## B₄P₃Sb (Amm2)
DFT-r2SCAN results
theoretical E_gap: 0.58 eV

## AsGaIn₂Sb₂ (Imm2)
r2SCAN0 results
theoretical E_gap: 0.77 eV

## CaTlAlS4 (Cmcm)
B3LYP results
theoretical E_gap: 2.04 eV

## GeO₈Zr₃ (I4̄2m)
DFT-HSE06 results
theoretical E_gap: 5.73 eV

## Au₂MgSiTe₄ (I4̄)
TPSSh results
theoretical E_gap: 0.79 eV

## CdZn3S2Se2 (Amm2), on the lattice of MgZn3S2Se2
DFT-HSE06 results
theoretical E_gap: 2.31 eV

## wurtz-stannite Cu₂MgSe₄Si
DFT-HSE06 results
theoretical E_gap: 2.11 eV

## AuS₂Y (R3̄m)
LAK results
theoretical E_gap: 2.39 eV